Calculated properties

Within DFT (r2SCAN), Ti$_{3}$AlZn$_{3}$YO$_{12}$ (R$\bar{3}$, No. 148) is found to have a formation energy of -2.86 eV/atom.
Within r2SCAN+rVV10, Nb$_{3}$CsO$_{6}$ (R$\bar{3}$, No. 148) is found to have a formation energy of -2.63 eV/atom.
Within DFT (r2SCAN), Ba$_{2}$RbIO$_{6}$ (R$\bar{3}$, No. 148) is found to have a formation energy of -1.89 eV/atom.
Within DFT (r2SCAN), Pt$_{2}$Ti$_{3}$C$_{2}$ (R$\bar{3}$m, No. 166) is found to have a formation energy of -0.89 eV/atom.
Within r2SCAN+rVV10, TiTa3S6 (Cmcm) is found to have a formation energy of -1.38 eV/atom.
Nb$_{7}$HgS$_{16}$ (P2/c, No. 13) was studied in r2SCAN+rVV10, where its formation energy equals -1.01 eV/atom.
RaGe$_{4}$O$_{9}$ (Pna2$_{1}$, No. 33) was studied in DFT (r2SCAN), where its formation energy equals -2.07 eV/atom.
Within r2SCAN+rVV10, VZnO$_{3}$F (Pca2$_{1}$, No. 29) is found to have a formation energy of -2.44 eV/atom.
ZrHfO$_{4}$ (C2/m, No. 12) was studied in DFT (r2SCAN), where its formation energy equals -3.69 eV/atom.
Within DFT (r2SCAN), Sc4Zr3Pt8 (Pm-3m) is found to have a formation energy of -1.09 eV/atom.
ThSr$_{4}$C$_{9}$ (Im$\bar{3}$m, No. 229) was studied in DFT (r2SCAN), where its formation energy equals -0.17 eV/atom.
Ti$_{2}$Pt$_{2}$Li$_{2}$O$_{9}$ (P$\bar{3}$c1, No. 165) was studied in DFT (r2SCAN), where its formation energy equals -2.01 eV/atom.
Within DFT (r2SCAN), Cu$_{2}$Ge$_{3}$Te$_{2}$I$_{4}$ (P$\bar{3}$m1, No. 164) is found to have a formation energy of -0.15 eV/atom.
Within DFT (r2SCAN), Ag2HgSiO4 (Fmm2) is found to have a formation energy of -1.22 eV/atom.
Pb$_{2}$K$_{2}$O$_{3}$ (I2$_{1}$3, No. 199) was studied in r2SCAN+rVV10, where its formation energy equals -1.45 eV/atom.
AlIr$_{2}$Sc (Fm$\bar{3}$m, No. 225) was studied in DFT (r2SCAN), where its formation energy equals -1.09 eV/atom.
Ga$_{16}$AuNi$_{7}$S$_{32}$ (C2/m, No. 12) was studied in r2SCAN+rVV10, where its formation energy equals -0.71 eV/atom.
Al$_{6}$Co$_{8}$NaSb$_{2}$ (P4/mmm, No. 123) was studied in DFT (r2SCAN), where its formation energy equals -0.35 eV/atom.
Within r2SCAN+rVV10, Zr$_{2}$In$_{2}$CdS$_{8}$ (Imm2, No. 44) is found to have a formation energy of -1.22 eV/atom.
VZn$_{2}$O$_{4}$ (Imma, No. 74) was studied in r2SCAN+U, where its formation energy equals -2.02 eV/atom.
Within DFT (r2SCAN), Ge$_{11}$Si$_{5}$O$_{32}$ (Cmmm, No. 65) is found to have a formation energy of -2.13 eV/atom.
Within DFT (r2SCAN), In$_{2}$Hf$_{2}$C (R$\bar{3}$m, No. 166) is found to have a formation energy of -0.62 eV/atom.
Within r2SCAN+rVV10, SiBAsO$_{6}$ (P1, No. 1) is found to have a formation energy of -2.20 eV/atom.
Pt4Cu4Be8H (P4mm) (no spin) was studied in DFT (r2SCAN), where its formation energy equals -0.38 eV/atom.